First-principles data

Compound, Case, Method, Remark, Result
As⁺ production from gas-phase AsO⁺ by loss of atomic oxygen, -, ωB97M-V//ωB97X-D3(BJ), not checked against measurements; an atom's spin-orbit lowering may be too small, dissociation energy (T = 0 K) 6.14 eV
CsCl-type LiPd, r2SCAN-relaxed structure, LAK, -, "specific Sharvin conductance, (001) plane 0.667 ×10¹⁵ S/m²; specific Sharvin conductance, (110) plane 0.692 ×10¹⁵ S/m²; specific Sharvin conductance, (111) plane 0.736 ×10¹⁵ S/m²"